{"compound": "monoclinic HfO2", "system": "interstitial tantalum atom (Ta_i), charge +2, spin 1/2, about C1 symmetry, nucleus: Hf with 7 O at 2.05 to 2.25 Å, 3.83 Å from the atom with the most spin", "method": "PBEsol on HSE06 geometries", "remark": "hardly checked against measurements for such a metal; the isotropic part lacks core polarization", "¹⁷⁷Hf Fermi contact hyperfine interaction [MHz]": 8.11, "¹⁷⁷Hf anisotropic hyperfine parameter b (A∥ = a + 2b) [MHz]": 0.51}
{"compound": "HfZrO4", "space_group": "Pc", "system": "vacancy of O, polar orthorhombic phase, Hf and Zr in alternate (001) planes, charge -1, spin 1/2, on the O site with 2 Hf and 2 Zr at a mean 2.19 Å, about C1 symmetry, nucleus: Hf with 6 O at 2.04 to 2.23 Å, 3.39 Å from the atom with the most spin", "method": "DD-PBE0 on HSE06 geometries", "remark": "hardly checked against measurements for such a metal; the isotropic part lacks core polarization", "¹⁷⁷Hf Fermi contact hyperfine interaction [MHz]": 58.4, "¹⁷⁷Hf anisotropic hyperfine parameter b (A∥ = a + 2b) [MHz]": 4.95}
{"compound": "HfSiO4", "space_group": "I41/amd", "system": "nitrogen at the oxygen position (N_O), charge +2, spin 1/2, about C1 symmetry, nucleus: Hf with 7 O at 2.01 to 2.46 Å and 1 N at 2.19 Å, 2.19 Å from the atom with the most spin", "method": "DD-PBE0 on HSE06 geometries", "remark": "a lower, rearranged state exists; the isotropic part lacks core polarization", "¹⁷⁷Hf Fermi contact hyperfine interaction [MHz]": -12.8, "¹⁷⁷Hf anisotropic hyperfine parameter b (A∥ = a + 2b) [MHz]": -0.63}
{"compound": "c-Si", "system": "interstitial hafnium atom (Hf_i), charge +2, spin 1, about C3v symmetry, nucleus: Hf with 10 Si at 2.52 to 2.85 Å, part of the defect and with the most spin", "method": "HSE06", "remark": "hardly checked against measurements for such a metal; the ground state is unsure; the orbital term is left out, and may be large; the isotropic part lacks core polarization", "¹⁷⁷Hf Fermi contact hyperfine interaction [MHz]": -3.78, "¹⁷⁷Hf anisotropic hyperfine parameter b (A∥ = a + 2b) [MHz]": -2.17}
{"compound": "α-quartz SiO2", "space_group": "P3221", "system": "hafnium-hydrogen pair (Hf_Si–H_i), charge 0, spin 1/2, about C1 symmetry, nucleus: Hf with 4 O at 1.91 to 1.93 Å and 1 H at 2.34 Å, part of the defect, 2.34 Å from the atom with the most spin", "method": "r²SCAN on HSE06 geometries", "remark": "this charge is never the stable one; the isotropic part lacks core polarization", "¹⁷⁷Hf Fermi contact hyperfine interaction [MHz]": -2.65, "¹⁷⁷Hf anisotropic hyperfine parameter b (A∥ = a + 2b) [MHz]": 4.14}